Calculated properties

* amorphous Ti42Si8N50 with one Ti atom replaced by Y, unweighted average over sites: RPBE on r²SCAN geometries (remark: not checked against measurements; a learned potential made the glass; some hops differ from the host atom's; other atoms move most in some hops; sites were chosen for an easy hop of the host's atom) activation energy offset from titanium self-diffusion by vacancy hopping (migration energy difference minus vacancy binding energy) -0.70 eV